First-principles data

At the HSE06 on r2SCAN geometries level, a Zn atom (bonded to 4 O; 3.03 Å from the defect) (the lower in coupling of 2 such) at an O vacancy (charge 0; the missing O was bonded to 4 Zn; nearest metals Zn at 1.2 Å, Zn at 1.5 Å, Zn at 2.6 Å, Zn at 3.0 Å and Zn at 3.0 Å) in amorphous InZnO_x (In/Zn = 1/3) (remark: such values missed their lab check; a learned potential made the glass; it may ionize in a larger cell; includes a lasting rearrangement of the glass) shows a quadrupole coupling C_Q of ⁶⁷Zn of -19.2 MHz.

According to RPBE//rev-vdW-DF2, O₂ on Rh(211) with 1.7 hfac nm⁻² preadsorbed (1.78 nm² cell, hfac: hexafluoroacetylacetonate) (remark: the same calculation in rev-vdW-DF2 missed its lab check on clean surfaces; an adsorbed state may be short-lived; it may split as it lands; the layer has a lower arrangement that the search missed; the search may have missed a lower arrangement of the layer; the clean surface's cell may differ in width) has a change in adsorption energy from the clean surface (positive if weaker) of 0.38 eV.

At the hybrid DFT (HSE06) level, the (V_{N}–Ca_{Ga}) defect complex in gallium nitride (charge +1, spin 1/2, about Cs symmetry, nucleus: Ga with 4 N at 1.92 to 1.99 Å, 5.31 Å from the atom with the most spin, mean of 2 alike) (remark: rough, as it's sensitive to the k-mesh; the isotropic part lacks core polarization) shows an isotropic ⁶⁹Ga hyperfine coupling a of 21.0 MHz and an axial ⁶⁹Ga hyperfine coupling b (A∥ = a + 2b) of 1.52 MHz.

At the rev-vdW-DF2 level, the band of the C-C stretch of CH bonded to two C and Hf (mixed with the bend of CH bonded to two C and Hf; the higher in wavenumber of 2 such; 4 modes per cell) at the reacting site after the step O-H* + HfCp2Cl2 → O-Hf(C5H5)2Cl* + HCl on hydroxylated monoclinic HfO₂(1̄11) with terminal and bridging OH densities of 2.3 and 2.3 nm⁻² respectively (supercell cross-section 1.3 nm²) (remark: not checked against measurements; the product may have lower forms) shows an infrared intensity (per cell, field normal to the surface) of 0.4 km/mol.

At the ωB97M-V/C-PCM//B3LYP-D4 with no outer waters level, the ligand substitution [Cu(C₃H₄N₂)₂(H₂O)₄]²⁺ + C₃H₄N₂ ⇄ [Cu(C₃H₄N₂)₃(H₂O)₂]²⁺ + 2 H₂O in aqueous medium (ligand, in any protonation state: imidazole) (remark: the same calculation in ωB97M-V/SMD missed its lab check) shows a log10 of the binding constant at 25 °C of 6.6.

According to hybrid DFT (HSE06), the point defect Mn_{Hf} in HZO (Pc) (polar orthorhombic phase, Hf and Zr in alternate (001) planes, charge +1, spin 2, about C1 symmetry, nucleus: Hf with 7 O at 2.02 to 2.35 Å, 3.32 Å from the atom with the most spin) (remark: a state with opposed spins is lower; the ground state is unsure) has a net spin on the atom (in its Voronoi cell) of 0.002 electrons and a net d spin on the atom (in its PAW sphere) of 0.002 electrons.

At the rev-vdW-DF2//r2SCAN+rVV10 level, the etch step (*C)3CH + I(g) → (*C)3C• + HI(g) (I• taking H) on diamond(111) with H on all top C atoms, one apiece (0.88 nm^2 surface supercell) (remark: not checked against measurements; without the halogen atom's spin-orbit coupling) shows a reaction energy (from the separated reactants to the separated products) of 1.00 eV.

At the DFT (r2SCAN) level, the point defect Ta_{Al} in α-alumina (neutral defect with 2 unpaired electrons) shows a distance from Ta to O (the 3 nearest O) of 2.04 Å, a stretching force constant between Ta and O (the 3 nearest O) of 11.2 eV/Å², a distance from Ta to O (the 4th to 6th nearest O) of 2.13 Å and a stretching force constant between Ta and O (the 4th to 6th nearest O) of 9.4 eV/Å².